When the band of the S-C stretch of CH2 bonded to C and S (one mode per cell) at the reacting site after the step EtSH → SEt* + H* (EtSH dissociates at a bond to H) on Ru(0001) (clean) (1.0 nm² cell) is calculated with r²SCAN+rVV10 (remark: the product may have lower forms), the average length of the bonds undergoing the stretching vibration is 1.835 Å and the longitudinal interatomic force constant (Cartesian IFC) of the bond is 8.2 eV/Å².

We ran DFT-PBEsol on the band of the C-C stretch of CH3 bonded to C (mixed with the rock of CH3 bonded to C; skeletal bend at C bonded to three C and N; the highest in wavenumber of 4 such; 2 modes per cell) at the reacting site before the step O-SiH2(NHtBu)* + H2O → O-SiH2(OH)* + tBuNH2 (earlier: SiH2(NHtBu)2 binds at O-H and loses NHtBu as tBuNH2) on amorphous InGaZnO4 surface model (OH coverage = 6.9 nm⁻²) (1.2 nm² cell) (remark: one small patch, and a learned potential made the glass) and found that its average length of the bonds undergoing the stretching vibration is 1.528 Å.

When the band of the Si-O stretch of OH bonded to Si (mixed with the motion of the slab's own bonds; the lower in wavenumber of 2 such; one mode per cell) at the reacting site after the step O-Ru(C5H5)* + H2O → O-Ru(OH)* + CpH (earlier: RuCp2 binds at O-H and loses Cp as CpH) on α-cristobalite SiO2(101) with 4.9 single silanols per nm² (1.6 nm² cell) is calculated with DFT-PBEsol (remark: the product may have lower forms), the average length of the bonds undergoing the stretching vibration is 1.640 Å.

When the band of the antisymmetric Ru-C stretch of C bonded to O and Ru (mixed with the skeletal bend at C bonded to three C and Ru; one mode per cell) at the reacting site after the step Ru(dmbd)(CO)3 → Ru(dmbd)(CO)2* + CO (dmbd = 2,3-dimethylbutadiene) on NH2/NH-terminated β-Si3N4(0001) (6.0 NH2 nm⁻², 6.0 NH nm⁻²) (1.5 nm² cell) is calculated with r²SCAN+rVV10 (remark: the product may have lower forms), the average length of the bonds undergoing the stretching vibration is 1.869 Å and the longitudinal interatomic force constant (Cartesian IFC) of the bond is 12.3 eV/Å².

We ran DFT-PBEsol on the band of the C-H stretch of CH bonded to two C and two Ta (4 modes per cell) at the reacting site after the step RuCp2 → Ru(C5H5)* + C5H5* on Ta(110) (clean) (1.2 nm² cell) (remark: the product may have lower forms) and found that its average length of the bonds undergoing the stretching vibration is 1.103 Å.

When the band of the symmetric N-C stretch of CH3 bonded to N (the lower in wavenumber of 2 such; one mode per cell) at the reacting site after the step Hf(NMe2)4 → Hf(NMe2)3* + NMe2* on bare AlN(10-10) surface (0.9 nm² cell) is calculated with r²SCAN+rVV10 (remark: the product may have lower forms), the average length of the bonds undergoing the stretching vibration is 1.477 Å and the longitudinal interatomic force constant (Cartesian IFC) of the bond is 17.4 eV/Å².

When the band of the antisymmetric Si-C stretch of CH3 bonded to Si (mixed with the rock of CH3 bonded to Si; 2 modes per cell) at the reacting site after the step SiMe3(NMe2) → SiMe3* + NMe2* on bare Al(111) (1.1 nm² cell) is calculated with rev-vdW-DF2 (remark: the product may have lower forms), the average length of the bonds undergoing the stretching vibration is 1.896 Å.

When the band of the antisymmetric C-H stretch of CH3 bonded to N (the higher in wavenumber of 2 such; 3 modes per cell) at the reacting site after the step S-H* + Hf(NMe2)4 → S-Hf(NMe2)3* + HNMe2 on SH/H-terminated Ge(100)-(2×1) (one of each per dimer, all SH on the same side of the dimer row) (1.3 nm² cell) is calculated with DFT-PBEsol (remark: the product may have lower forms), the average length of the bonds undergoing the stretching vibration is 1.103 Å.

When the band of the antisymmetric Hf-O stretch of OH bonded to two Hf (3 modes per cell) at the reacting site before the step O-H* + (O)2HfCl2* → (O)3HfCl* + HCl (earlier: HfCl4 binds at O-H and loses Cl as HCl, then the grafted group loses Cl as HCl to another O-H; one surface proton had also moved) on hydroxylated m-HfO2(001) with 7.6 bridging OH/nm² (1.1 nm² cell) is calculated with DFT-PBEsol, the average length of the bonds undergoing the stretching vibration is 2.144 Å.

We ran DFT-PBEsol on the band of the antisymmetric Ge-H stretch of GeH3 bonded to Si (one mode per cell) at the reacting site after the step Ge2H6(g) → GeH3* + GeH3* (at two bonded surface atoms (bare Si and bare Ge)) on otherwise H-terminated Si(110) (1.3 nm² cell) (remark: the product may have lower forms) and found that its average length of the bonds undergoing the stretching vibration is 1.540 Å.

We ran rev-vdW-DF2 on the band of the antisymmetric N-C stretch of CH3 bonded to N (mixed with the rock of CH3 bonded to N; one mode per cell) at the reacting site after the step SiMe3(NMe2) → SiMe3* + NMe2* on W(110) covered by half a monolayer of O in 3-fold hollow sites with (2×1) periodicity (1.1 nm² cell) (remark: the product may have lower forms) and found that its average length of the bonds undergoing the stretching vibration is 1.473 Å.

We ran rev-vdW-DF2 on the band of the Hf-O stretch of OH bonded to Hf and two La (mixed with the skeletal bend at La bonded to eight O; one mode per cell) at the reacting site after the step O-HfCl3* + H2O → O-HfCl2(OH)* + HCl (earlier: HfCl4 binds at O-H and loses Cl as HCl) on hydroxylated h-La2O3(0001) slab carrying 10.0 OH groups per nm² (1.2 nm² cell) (remark: one of several forms of this termination; the product may have lower forms) and found that its average length of the bonds undergoing the stretching vibration is 2.105 Å.

When the band of the symmetric C-H stretch of CH3 bonded to N (6 modes per cell) at the reacting site after the step O-H* + Hf(NMe2)4 → O-Hf(NMe2)3* + HNMe2 on OH-functionalized 4H-SiC(0001) with one group per top-layer Si atom (1.0 nm² cell) is calculated with rev-vdW-DF2 (remark: an idealized termination; the product may have lower forms), the average length of the bonds undergoing the stretching vibration is 1.111 Å.

We ran rev-vdW-DF2 on the band of the C-H stretch of CH3 bonded to C (the higher in wavenumber of 2 such; one mode per cell) at the reacting site before the step Et* + H* → C2H6 (earlier: C2H6 dissociates at a bond to H) on Mo(110) (clean) (1.1 nm² cell) and found that its average length of the bonds undergoing the stretching vibration is 1.100 Å.

When the band of the symmetric C-H stretch of CH3 bonded to N (2 modes per cell) at the reacting site after the step SiMe3(NMe2) → SiMe3* + NMe2* on bare GaN(10-10) surface (1.0 nm² cell) is calculated with DFT-PBEsol (remark: the product may have lower forms), the average length of the bonds undergoing the stretching vibration is 1.112 Å.

When the band of the N-H stretch of hydrogen-bonded NH bonded to three Ti (2 modes per cell) at the reacting site after the step N-H* + MoO2Cl2 → N-MoO2Cl* + HCl on TiN(111) terminated by a full monolayer of NH on the next-layer N sites (0.9 nm² cell) is calculated with DFT-PBEsol (remark: an idealized termination; the product may have lower forms), the average length of the bonds undergoing the stretching vibration is 1.030 Å.

When the band of the Si-O stretch of O bonded to two Al and Si (one mode per cell) at the reacting site after the step O-H* + SiPh(OMe)3 → O-SiPh(OMe)2* + MeOH on α-Al2O3(0001) (hydroxylated, bridging OH: 15.3 nm⁻²) (1.4 nm² cell) is calculated with rev-vdW-DF2 (remark: the product may have lower forms), the average length of the bonds undergoing the stretching vibration is 1.625 Å.